We ran one-shot HSE06 on r²SCAN+rVV10 orbitals and geometries on a substrate-free Hf0.5Zr0.5O2 film 8 cation layers thick, cut parallel to the (110) plane of the monoclinic P21/c crystal (Hf and Zr planes interleaved one by one, at the film's relaxed in-plane lattice constants, as-cut reference areas, both faces bare) (remark: not checked against measurements; the k-mesh can miss a band edge) and found that its average ionization potential of the two surfaces is 6.83 eV, its mean of the top- and bottom-surface EAs is 1.46 eV and its computed band-gap energy (counting any surface states) is 5.37 eV.
We ran one-shot HSE06 on r²SCAN+rVV10 orbitals and geometries on a substrate-free ZrO2 film with a thickness of 8 cation layers, cut parallel to the (011) plane of the polar Pca21 crystal (polar axis c, with 1 × (O²⁻ added on the positive face and O²⁻ taken off on the negative face) per 38 Å² cell) (remark: not checked against measurements; it may have no barrier to the lower form; only metastable; the k-mesh can miss a band edge) and found that its IE (positive polar face) is 7.68 eV, its ionization potential of the negatively polarized surface is 6.25 eV, its χ (P⁺ surface) is 2.87 eV, its Eea (negatively polarised face) is 1.43 eV and its computed band-gap energy (counting any surface states) is 4.82 eV.